{"formula": "LaRhGe", "sg": "C2/m, #12", "xc": "WC", "mean density of states in a window of roughly ±0.2 eV centred on E_F [states/eV per atom]": 0.484}
{"formula": "Mg2Pd(101) surface", "sg": "I4/mcm, #140", "case": "8.4-Å-thick slab", "xc": "HSE06", "mean density of states in a window of roughly ±0.2 eV centred on E_F [states/eV per atom]": 0.302}
{"formula": "Ir8Cu(110) surface", "sg": "I4/mmm, #139", "case": "5.7-Å-thick slab", "xc": "PBEsol", "mean density of states in a window of roughly ±0.2 eV centred on E_F [states/eV per atom]": 1.191}
{"formula": "TaSn2S6", "sg": "C2/m, #12", "xc": "r2SCAN", "mean density of states in a window of roughly ±0.2 eV centred on E_F [states/eV per atom]": 0.176}
{"formula": "VCo3", "sg": "P63/mmc", "case": "(0001) surface, 6.0 Å film", "xc": "r2SCAN", "remark": "doubtful", "mean density of states in a window of roughly ±0.2 eV centred on E_F [states/eV per atom]": 0.765, "spin polarization near the Fermi level [%]": -78.28, "largest atomic spin magnetic moment [μ_B]": 1.762}
{"formula": "HfV2B6(10-10) surface", "sg": "P6/mmm, #191", "case": "13.7-Å-thick slab", "xc": "mBEEF", "mean density of states in a window of roughly ±0.2 eV centred on E_F [states/eV per atom]": 0.360}
{"formula": "Ru4Rh3(0001) surface", "sg": "P63/m, #176", "case": "6.4-Å-thick slab", "xc": "PBEsol", "mean density of states in a window of roughly ±0.2 eV centred on E_F [states/eV per atom]": 1.625}
{"formula": "YPdBi2", "sg": "P4/nmm, #129", "xc": "HSE06", "mean density of states in a window of roughly ±0.2 eV centred on E_F [states/eV per atom]": 0.400}